Task: estimate the RPBE on rescaled r2SCAN geometries result for an additional H atom in a-Ti42C17N41 (in one cell, at the highest saddle of the easiest endless path, with nearby atoms C 1.11, Ti 1.81, C 1.85 Å away, without zero-point energy) (remark: not checked against measurements; for H in metallic glasses such barriers are mostly above the measured ones; a learned potential made the glass).
Answer: Ea,perm (per atom, vs. H2 gas) 1.02 eV and diffusion activation energy ED 1.48 eV

Task: estimate the r²SCAN result for an additional S atom in a-W2N (in one cell, at the highest saddle of the easiest endless path, with nearby atoms W 2.28, W 2.28, W 2.32, W 2.36, N 2.40, N 2.58, W 2.86 Å away, without zero-point energy) (remark: not checked against measurements; an unconverged hop may be higher; for H in metallic glasses such barriers are mostly above the measured ones; a learned potential made the glass).
Answer: activation energy for permeation per atom relative to triplet S2 gas 1.89 eV

Q: What does PBEsol on rescaled r2SCAN geometries give for an additional Cl atom in a-TiN (in one cell, at the highest saddle of the easiest endless path, with nearby atoms Ti 2.23, Ti 2.39, Ti 2.46, Ti 2.54, N 2.55, Ti 2.66, Ti 2.76 Å away, without zero-point energy) (remark: not checked against measurements; one hop may have a higher saddle; the chain of hops may not join up in DFT; for H in metallic glasses such barriers are mostly above the measured ones; a learned potential made the glass)?
A: The Ea,perm (per atom, vs. Cl2 gas) is 2.46 eV.

Task: estimate the r²SCAN result for an additional He atom in a-MoN (in one cell, at the highest saddle of the easiest endless path, with nearby atoms Mo 1.83, N 1.84, N 1.96, N 1.99, Mo 2.27 Å away, without zero-point energy) (remark: not checked against measurements; a lower path may have been missed; for H in metallic glasses such barriers are mostly above the measured ones; a learned potential made the glass).
Answer: apparent activation energy of He permeation per atom, gas-phase reference 3.83 eV and diffusion activation energy ED 2.80 eV

Q: What does RPBE on rescaled r2SCAN geometries give for an additional S atom in a-Ru50Ta50 (in one cell, at the highest saddle of the easiest endless path, with nearby atoms Ru 2.15, Ru 2.21, Ta 2.37, Ru 2.38, Ta 2.52, Ta 2.55, Ta 2.71 Å away, without zero-point energy) (remark: not checked against measurements; the chain of hops may not join up in DFT; for H in metallic glasses such barriers are mostly above the measured ones; a learned potential made the glass)?
A: The activation energy for permeation per atom relative to triplet S2 gas is 0.55 eV and the diffusion activation energy ED is 2.12 eV.

Q: What does r²SCAN give for an additional F atom in a-Cu50Ta50 (in one cell, at the highest saddle of the easiest endless path, with nearby atoms Cu 2.04, Ta 2.07, Ta 2.17, Cu 2.25 Å away, without zero-point energy) (remark: not checked against measurements; for H in metallic glasses such barriers are mostly above the measured ones; a learned potential made the glass)?
A: The Ea,perm (per atom, vs. F2 gas) is -1.04 eV and the diffusion activation energy ED is 1.75 eV.

Q: What does r²SCAN give for an additional F atom in a-W36Si14N50 (in one cell, at the highest saddle of the easiest endless path, with nearby atoms Si 1.76, W 2.05, N 2.25 Å away, without zero-point energy) (remark: not checked against measurements; for H in metallic glasses such barriers are mostly above the measured ones; a learned potential made the glass)?
A: The Ea,perm (per atom, vs. F2 gas) is -0.33 eV.

Task: estimate the PBEsol on rescaled r2SCAN geometries result for an extra C atom in amorphous W36Si14N50 (in one cell, at the highest saddle of the easiest endless path, with nearby atoms N 1.29, W 2.18, W 2.28 Å away, without zero-point energy) (remark: not checked against measurements; the glass itself settled at a saddle, which makes this unsure; for H in metallic glasses such barriers are mostly above the measured ones; a learned potential made the glass).
Answer: activation energy of permeability per atom relative to diamond 2.92 eV